{"compound": "tetragonal NbRu2Al", "space_group": "P4/mmm", "system": "(110) slab, 8.8 Å slab", "method": "DFT (PBE)", "surface energy γ [J m⁻²]": 2.2}
{"compound": "monoclinic SnGe4Te5", "space_group": "Cm", "system": "neutral antisite Sn on the Ge sublattice (site 2 of 4), 30-atom cell, μ_i = μ_i(pure element)", "method": "DFT (PBEsol)", "remark": "doubtful", "defect formation energy [eV]": -0.3}
{"compound": "tetragonal HfPtBi", "space_group": "I4mm", "system": "(110) slab, 9.7 Å slab", "method": "DFT (r2SCAN)", "remark": "doubtful: it includes the strain energy of another functional's geometry", "surface energy γ [J m⁻²]": 1.0}
{"compound": "monoclinic Li3PSeS3", "space_group": "Cm", "method": "SevenNet-0+D3(BJ) (machine-learned potential)", "Hill shear modulus [GPa]": 5.96, "VRH Young's modulus [GPa]": 16.71, "maximum zone-centre vibrational frequency of the computational cell [cm⁻¹]": 464.7, "alloy formation enthalpy from the I-42m parent compounds Li3PS4 and Li3PSe4 [meV/atom]": 2.481, "ν_VRH": 0.403, "longitudinal sound velocity v_l (polycrystalline) [km s⁻¹]": 3.866}
{"compound": "orthorhombic TiNbO4", "space_group": "Cmmm", "method": "DFT (PBE)", "lattice parameter a [Å]": 6.682, "cell length b [Å]": 6.821, "c-axis length [Å]": 2.988, "density [g/cc]": 4.994, "mean NN distance [Å]": 2.005, "smallest interatomic separation [Å]": 1.990}
{"compound": "tetragonal TaNbS8", "space_group": "P422", "method": "DFT (PBEsol)", "remark": "doubtful", "N(E) within ~0.4 eV of E_F [states/eV per atom]": 0.236}
{"compound": "monoclinic InGaSe2", "space_group": "Cm", "system": "free-standing 2D crystal, 2 monolayers", "method": "PBEsol+D3", "remark": "doubtful", "IP [eV]": 5.2}
{"compound": "3R-tungsten disulphide", "space_group": "R3m", "system": "free-standing 2D crystal, 1-layer", "method": "revTPSS", "E_vac − E_CBM [eV]": 3.9}